Simulation summary

| compound | space group | system | method | remark | result |
|---|---|---|---|---|---|
| GeSiN2O | Pc | S at the N position (site 1 of 4), 1 in 16 | r2SCAN+D3(BJ)-ATM | doubtful: it includes the strain energy of another functional's geometry | ΔE_sub 3.96 eV |
| TaTcIrAl | F-43m | (110) face, 6.5 Å film | HSE06 | - | electronic density of states near the Fermi level (within about 0.2 eV) 0.403 states/eV per atom |
| Hf5RhSb2 | I4/mcm | (101) surface, 12.2 Å film | GAM | - | E_vac − EF 3.60 eV |
| TaSn2 | P6_422 | - | LDA | doubtful: it includes the strain energy of another functional's geometry | enthalpy of formation 0.01 eV/atom |